DFT results

| formula | space group | functional | remark | ΔH$_{mix}$ relative to Be$_{3}$Mg (P$\bar{6}$m2) and Be$_{3}$Ga (P$\bar{6}$m2) [meV atom⁻¹] |
|---|---|---|---|---|
| Be$_{9}$Mg$_{2}$Ga | P$\bar{6}$2m, No. 189 | DFT-PBE | doubtful: it includes the strain energy of another functional's geometry | -57.59 |